HSE predicts that Co on Ti's site in rutile TiO2 (P42/mnm) (charge +2, spin 3/2, about Cs symmetry, nucleus: Ti with 6 O at 1.82 to 2.17 Å, 2.17 Å from the atom with the most spin) (remark: not checked against measurements; a lower, rearranged state exists) has a nuclear quadrupole coupling constant CQ of ⁴⁷Ti of 23.3 MHz and a η_EFG of 0.51.

LDA on r2SCAN+rVV10 geometries gives a vacuum-separated Hf₀.₅Zr₀.₅O₂ (001) slab containing 2 cation planes and constructed from the tetragonal structure (space group P42/nmc) (indexed on a 3.6 × 3.6 × 5.2 Å cell, Hf and Zr in alternate planes, with 2 H2O taken up on each face per 26 Å² cell) (remark: not checked against measurements; it may have no barrier to the lower form; sensitive to the arrangement of H; only metastable) a magnitude of the vacuum potential step across the slab of 0.46 eV.

r2SCAN with half a core hole gives an O atom (neighbours Ga at 1.84 Å (which has 5 O), Zn at 1.97 Å (4 O), In at 2.06 Å (5 O)) in amorphous oxide with a metal composition of In:Ga:Zn = 2:3:1 (defect-free, quenched sample 8, 1 eV broadening, energy scale calibrated to ZnO's measured peak) (remark: such values missed their lab check; a learned potential made the glass) an O K-edge onset energy (σ = 0.25 Mb) of 531.90 eV, an O K-edge absorption centroid position in the 528–548 eV window of 538.96 eV, an energy of the 1st of 5 peaks in the oxygen K-edge X-ray absorption spectrum of 535.4 eV, an E_peak (O K-edge XAS, 2nd of 5 peaks) of 539.1 eV, an O K-edge absorption peak energy (3rd of 5 peaks) of 541.9 eV and an energy of the 4th of 5 peaks in the oxygen K-edge X-ray absorption spectrum of 545.5 eV.

HSE predicts that S on N's site next to a vacancy of Ga in wurtzite GaN (P63mc) (charge -1, spin 1/2, about C1 symmetry, nucleus: Ga with 3 N at 1.92 to 1.94 Å and 1 S at 2.27 Å, 5.27 Å from the atom with the most spin) (remark: the isotropic part lacks core polarization) has a principal value of A(⁶⁹Ga) closest to zero of 8.84 MHz, a ⁶⁹Ga A-tensor eigenvalue of intermediate magnitude of 8.93 MHz and a largest-magnitude principal value of the ⁶⁹Ga hyperfine tensor of 16.9 MHz.

r2SCAN molecular dynamics gives the recoil ejection of HfF from the surface of reconstructed bare monoclinic HfO₂(001) with 0.9 nm⁻² of O sites then each taken by 2 F (kick along the outward normal to the group HfF as a whole with ligands that it shared with its neighbours, which has 5 Hf-O and 1 F-Hf bonds to the surface and whose Hf lies 1.20 Å below the highest atom, 1.06 nm² cell at 0 K, one trajectory after a recoil of 18.98 eV, the departing fragment being the kicked atoms with any ligands that hung on them, less any that have broken away) a peak force opposing the fragment's departure of 6.32 eV/Å and a rise of the departing fragment at the peak restoring force of 0.92 Å.

HSE predicts that Ti at the B position in zincblende BN (charge -1, spin 1, about Td symmetry, nucleus: B with 4 N at 1.49 to 1.59 Å, 2.61 Å from the atom with the most spin, mean of 12 alike) has a ¹¹B nuclear quadrupole coupling eQV_zz/h of -0.67 MHz, a η_EFG of 0.74, a Voronoi atomic spin population ρ of 0.013 electrons, a Ns↑ − Ns↓ in the atom's PAW sphere of 0.003 electrons and a p-projected spin magnetization within the atom's PAW sphere of 0.004 electrons.

r²SCAN gives Ar trapped at a vacancy of Ir in IrAl (Pm-3m) (Ar next to 8 Al and 6 Ir) (remark: the real crystal is probably full of vacancies, unlike this ideal one; rough, from a coarse k-mesh) a defect relaxation volume of 9.5 Å^3.

RPBE at r2SCAN's lattice gives C on Si's site next to vanadium (V, which isn't a vacancy) on Si's site in 4H-SiC (P63mc) (4H polytype, charge 0, C1 symmetry, local vibrational mode: the highest of 6, mostly of atoms other than the defect's C, in a phonon gap) (remark: its lab check passed, but had no case like this) a harmonic vibrational frequency (96-site supercell, single k-point) of 718 cm⁻¹.

binary-encounter-Bethe (BEB) theory on G0W0 levels//ωB97X-D3(BJ) predicts that gaseous AlMe2F (name: fluorodimethylaluminium) (remark: not checked against measurements) has an electron-impact ionisation rate coefficient for Maxwellian electrons at kT = 2 eV of 1.4e-16 m³/s, an electron-impact ionisation rate coefficient for Maxwellian electrons at kT = 3 eV of 1.4e-15 m³/s, an electron-impact ionisation rate coefficient for Maxwellian electrons at kT = 5 eV of 1.1e-14 m³/s and an electron-impact ionisation rate coefficient for Maxwellian electrons at kT = 10 eV of 6.4e-14 m³/s.

HSE06 on r2SCAN geometries predicts that an O atom (bonded to 2 In, 1 Ga and 1 Zn; 3.95 Å from the defect) at an O vacancy (charge 0; the missing O was bonded to 2 In and 1 Ga; nearest metals In at 1.6 Å, Ga at 1.7 Å, In at 2.2 Å, In at 3.1 Å and Zn at 3.5 Å) in amorphous In-Ga-Zn oxide (In:Ga:Zn = 3:1:1) (remark: such values missed their lab check; a learned potential made the glass; the sign means little, as η is near 1) has a C_Q (e²qQ/h) of ¹⁷O of 2.18 MHz.

r2SCAN+rVV10 gives HfO₂:Tb (Pca2₁, 6.25% cation-site substitution, 1.56% of O sites vacant for charge balance) (stress-free, one quasi-random Hf30Tb2O63 cell) a mean qB(Tb) of 2.19 e, a mean qB(Hf) of 2.73 e and a mean qB(O) of -1.37 e.

r2SCAN+rVV10 predicts that the etch step (*Ge)2(*GeH)Ge(OH) + H2O(g) + H2O(g) → (*Ge)2Ge(OH)2 + *GeH2 + H2O(g) (H2O breaking the Ge-Ge dimer bond, with a second H2O as the proton's relay) on OH/H-terminated Ge(100)-(2×1) (one of each per dimer, all OH on one side of the row) (at the Ge that starts bonded to O at 1.80, Ge at 2.44, Ge at 2.45 and Ge at 2.51 Å, whose 2.51 Å bond breaks, 1.28 nm² cell) (remark: this method missed its lab check on barriers; a higher saddle may lie on the way; the saddle covers only part of the step) has an Ea (from the adsorbed state) of 1.34 eV, a transition state energy ETS referenced to the free reactants of -0.09 eV and a ΔE‡_rev (adsorbed products → TS) of 0.71 eV.

GGA-PBEsol predicts that randomly distributed Cr_Ti substitutional defects in TiSi₂ (Fddd, orthorhombic) (2.9 per 100 lattice sites, or 9% of the Ti sites) has a g(EF), electronic density of states per atom at the Fermi level of 0.32 states/(eV atom).

optB86b-vdW gives a stack of MoS2, MoS2 and WS2 (bottom to top) in AbA CaC AcA stacking (sites lettered from the bottom, anions in capitals, strained to a common lattice) (remark: not checked against measurements; this method probably binds layers somewhat too strongly) an interlayer binding energy per unit area per interface of 25.27 meV/Å².

HSE06 ΔSCF on r2SCAN+rVV10 geometries predicts that a C atom (in CH3AlCl; bonded to 3 H and Al) of reacted AlMe2Cl (split into CH3AlCl (on Si) and CH3 (on Si)) on bare Si(111), with adatoms and rest atoms (2×2) (coverage 0.65 per nm²) (remark: its lab check passed, but had no case like this; the real surface's full reconstruction is left out; other products may be lower) has a binding energy Eb of the carbon 1s level with respect to the vacuum level of the surface without adsorbates (calibrated to one measured line) of 288.49 eV.

rev-vdW-DF2 gives MoCl5 adsorbed on Si-terminated tetragonal MoSi2(112) precovered with 4.8 Cl per nm² (1.24 nm² cell) (remark: the surface itself rearranges; the layer rearranges into a higher form than its reference, and a lower one may exist; it may split as it lands) a shortest Mo–Si bond length between adsorbate and surface of 2.42 Å, a shortest bond between an Mo atom of the adsorbate and an Mo atom of the surface of 3.26 Å, a shortest Cl–Si bond length between adsorbate and surface of 2.23 Å, a shortest Cl–Mo bond length between adsorbate and surface of 2.55 Å and a longest intra-adsorbate Mo-Cl bond length of 2.51 Å.